At the rev-vdW-DF2 level, HfSnS4 (space group No. 15) (remark: without LO-TO splitting) shows a highest Γ-point phonon frequency of 329 cm-1.
According to N12, Pd2InSn (space group P4/mmm) (remark: without LO-TO splitting) has a highest Γ-point phonon frequency of 161 cm-1.